When one H2O molecule in amorphous Na2Si2O5 (at one cell's lowest site, centred 2.28 Å from the nearest atom of the undisturbed glass, closest contact H to O 1.58 Å, at rest) is calculated with r2SCAN+rVV10 (remark: a learned potential made the glass; bonds of the glass change; for the intact gas, which may also react with the glass), the harmonic wavenumber of the guest with the glass held still (highest mode) is 3210 cm-1, the harmonic wavenumber of the guest with the glass held still (2nd highest mode) is 2940 cm-1, the harmonic wavenumber of the guest with the glass held still (3rd highest mode) is 1690 cm-1, the harmonic wavenumber of the guest with the glass held still (4th highest mode) is 1080 cm-1, the harmonic wavenumber of the guest with the glass held still (5th highest mode) is 880 cm-1 and the harmonic wavenumber of the guest with the glass held still (6th highest mode) is 690 cm-1.
When one He atom in amorphous Ta3N5 (at one cell's lowest site, centred 2.37 Å from the nearest atom of the undisturbed glass, closest contact He to N 2.45 Å, at rest) is calculated with r2SCAN+rVV10 (remark: a learned potential made the glass), the harmonic wavenumber of the guest with the glass held still (highest mode) is 400 cm-1, the harmonic wavenumber of the guest with the glass held still (2nd highest mode) is 270 cm-1 and the harmonic wavenumber of the guest with the glass held still (3rd highest mode) is 190 cm-1.
When one CH4 molecule in amorphous phase of GeS2 (at one cell's bottleneck, centred 2.28 Å from the nearest atom of the undisturbed glass, closest contact H to S 2.67 Å, at the transition state) is calculated with r2SCAN+rVV10 (remark: a learned potential made the glass; what the saddle joins is unconfirmed; the barrier is only a lower bound for its path; one of the path's saddles is unconfirmed, so the barrier may be too low), the harmonic wavenumber of the guest with the glass held still (13th highest mode) is 220 cm-1 and the harmonic wavenumber of the guest with the glass held still (14th highest mode) is 150 cm-1.
We ran r2SCAN+rVV10 on one Ne atom in amorphous phase of HfAl2O5 (at one cell's bottleneck, in a ring of 2 Al, 2 Hf and 4 O atoms, centred 1.65 Å from the nearest atom of the undisturbed glass, closest contact Ne to Al 2.11 Å, at the transition state) (remark: a learned potential made the glass; bonds of the glass change) and found that its harmonic wavenumber of the guest with the glass held still (highest mode) is 500 cm-1 and its harmonic wavenumber of the guest with the glass held still (2nd highest mode) is 270 cm-1.
When one H2O molecule in amorphous phase of TiSi2O6 (at one cell's bottleneck, in a ring of 1 Ti, 5 Si and 6 O atoms, centred 1.7 Å from the nearest atom of the undisturbed glass, closest contact H to O 1.68 Å, at the transition state) is calculated with r2SCAN+rVV10 (remark: a learned potential made the glass), the harmonic wavenumber of the guest with the glass held still (7th highest mode) is 360 cm-1 and the harmonic wavenumber of the guest with the glass held still (8th highest mode) is 300 cm-1.
We ran r2SCAN+rVV10 on one H2 molecule in amorphous phase of Hf2Si2O5N2 (at one cell's bottleneck, in a ring of 3 Hf, 4 Si, 3 N and 4 O atoms, centred 1.86 Å from the nearest atom of the undisturbed glass, closest contact H to O 2.13 Å, at the transition state) (remark: a learned potential made the glass) and found that its harmonic wavenumber of the guest with the glass held still (highest mode) is 4420 cm-1, its harmonic wavenumber of the guest with the glass held still (2nd highest mode) is 840 cm-1, its harmonic wavenumber of the guest with the glass held still (3rd highest mode) is 580 cm-1, its harmonic wavenumber of the guest with the glass held still (4th highest mode) is 380 cm-1 and its harmonic wavenumber of the guest with the glass held still (5th highest mode) is 330 cm-1.
When one H2 molecule in amorphous phase of Sc2O3 (at one cell's bottleneck, in a ring of 3 Sc and 3 O atoms, centred 1.83 Å from the nearest atom of the undisturbed glass, closest contact H to O 1.87 Å, at the transition state) is calculated with r2SCAN+rVV10 (remark: a learned potential made the glass; bonds of the glass change; for the intact gas, which may also react with the glass), the harmonic wavenumber of the guest with the glass held still (highest mode) is 4220 cm-1, the harmonic wavenumber of the guest with the glass held still (2nd highest mode) is 1120 cm-1, the harmonic wavenumber of the guest with the glass held still (3rd highest mode) is 980 cm-1, the harmonic wavenumber of the guest with the glass held still (4th highest mode) is 850 cm-1 and the harmonic wavenumber of the guest with the glass held still (5th highest mode) is 540 cm-1.
When one triplet O2 molecule in amorphous SiO_x (x = 1.75) in a supercell of composition Si40O70 (at one cell's bottleneck, in a ring of 7 Si and 7 O atoms, centred 1.99 Å from the nearest atom of the undisturbed glass, closest contact O to O 2.49 Å, at the transition state) is calculated with r2SCAN+rVV10 (remark: the glass is a bond-switching model; the search can miss sites where the gas takes an electron or reacts), the harmonic wavenumber of the guest with the glass held still (highest mode) is 1610 cm-1, the harmonic wavenumber of the guest with the glass held still (2nd highest mode) is 280 cm-1, the harmonic wavenumber of the guest with the glass held still (3rd highest mode) is 220 cm-1, the harmonic wavenumber of the guest with the glass held still (4th highest mode) is 150 cm-1 and the harmonic wavenumber of the guest with the glass held still (5th highest mode) is 120 cm-1.
We ran r2SCAN+rVV10 on one H2 molecule in amorphous phase of GeSe2 (at one cell's lowest site, centred 3.15 Å from the nearest atom of the undisturbed glass, closest contact H to Se 3.05 Å, at rest) (remark: a learned potential made the glass) and found that its harmonic wavenumber of the guest with the glass held still (highest mode) is 4320 cm-1, its harmonic wavenumber of the guest with the glass held still (2nd highest mode) is 280 cm-1, its harmonic wavenumber of the guest with the glass held still (3rd highest mode) is 250 cm-1, its harmonic wavenumber of the guest with the glass held still (4th highest mode) is 190 cm-1 and its harmonic wavenumber of the guest with the glass held still (5th highest mode) is 120 cm-1.
When one NO molecule in amorphous SiBCN with 8% H (modelled as Si28B24N54C8H10) (at one cell's lowest site, centred 3.01 Å from the nearest atom of the undisturbed glass, closest contact N to H 2.44 Å, at rest) is calculated with r2SCAN+rVV10 (remark: the glass is a bond-switching model; the search can miss sites where the gas takes an electron or reacts; for the intact gas, which may also react with the glass), the harmonic wavenumber of the guest with the glass held still (highest mode) is 1990 cm-1, the harmonic wavenumber of the guest with the glass held still (2nd highest mode) is 150 cm-1, the harmonic wavenumber of the guest with the glass held still (3rd highest mode) is 130 cm-1, the harmonic wavenumber of the guest with the glass held still (4th highest mode) is 100 cm-1, the harmonic wavenumber of the guest with the glass held still (5th highest mode) is 90 cm-1 and the harmonic wavenumber of the guest with the glass held still (6th highest mode) is 70 cm-1.
When one Ar atom in amorphous phase of Zr2Al2O7 (at one cell's bottleneck, in a ring of 1 Al, 4 Zr and 5 O atoms, centred 1.73 Å from the nearest atom of the undisturbed glass, closest contact Ar to O 2.38 Å, at the transition state) is calculated with r2SCAN+rVV10 (remark: a learned potential made the glass; bonds of the glass change; a lower path may be missing), the harmonic wavenumber of the guest with the glass held still (highest mode) is 380 cm-1 and the harmonic wavenumber of the guest with the glass held still (2nd highest mode) is 220 cm-1.
When one HF molecule in silicon-rich hydrogenated amorphous silicon nitride (SiN:H) with 13% H (modelled as Si52N56H16) (at one cell's lowest site, centred 2.36 Å from the nearest atom of the undisturbed glass, closest contact H to N 1.64 Å, at rest) is calculated with r2SCAN+rVV10 (remark: the glass is a bond-switching model; for the intact gas, which may also react with the glass), the harmonic wavenumber of the guest with the glass held still (highest mode) is 2940 cm-1, the harmonic wavenumber of the guest with the glass held still (2nd highest mode) is 960 cm-1, the harmonic wavenumber of the guest with the glass held still (3rd highest mode) is 840 cm-1, the harmonic wavenumber of the guest with the glass held still (4th highest mode) is 220 cm-1, the harmonic wavenumber of the guest with the glass held still (5th highest mode) is 120 cm-1 and the harmonic wavenumber of the guest with the glass held still (6th highest mode) is 100 cm-1.